At the PW6B95-D3(BJ)//ωB97X-D3(BJ) level, gaseous Mo(CH3CH(CH3)O)Br3 (remark: the singlet is spin-contaminated, so the true gap may be twice this) shows an energy of the singlet relative to the triplet of 31.0 kJ/mol.
According to r²SCAN-D4//ωB97X-D3(BJ), gaseous Ir(SiHCl2)Cl2 (remark: the singlet is spin-contaminated, so the true gap may be twice this; strong spin-orbit coupling is left out) has an energy of the singlet relative to the triplet of 20.7 kJ/mol.